Gold on a lattice site (Au_Ge) in Ge (at the measured lattice, charge 0, spin 1/2, about Cs symmetry, nucleus: Ge with 4 Ge at 2.44 to 2.45 Å, 4.0 Å from the atom with the most spin, mean of 2 alike) was studied in PBEsol on HSE06 geometries (remark: sensitive to the k-mesh; the isotropic part lacks core polarization), where its ⁷³Ge Fermi contact hyperfine interaction equals -3.54 MHz and its ⁷³Ge axial hyperfine parameter b (defined by A∥ = a + 2b) equals -0.85 MHz.